Computed values

an O vacancy near the interface of amorphous Al2O3 on amorphous InGaZnO4, 5.1 Å into the amorphous Al2O3 from interface 2 / TASK (remark: one site in one model; one charge is only metastable; includes a wider rearrangement of the stack; a lower structure may be missing; the same calculation in HSE06 missed its lab check) / (+2/+1) charge transition level above the VBM of amorphous InGaZnO4 4.52 eV / (+2/0) charge transition level above the VBM of amorphous InGaZnO4 3.50 eV
V_O–2H complex near the interface of a-SiO2 on a-InGaZnO4, a-InGaZnO4 side of interface 1, d = 0.8 Å / r2SCAN meta-GGA (remark: one site in one model; a metastable level in HSE06; the passivant doesn't stay bonded at the defect; the same calculation in HSE06 missed its lab check) / (+3/+2) charge transition level above the VBM of amorphous InGaZnO4 0.13 eV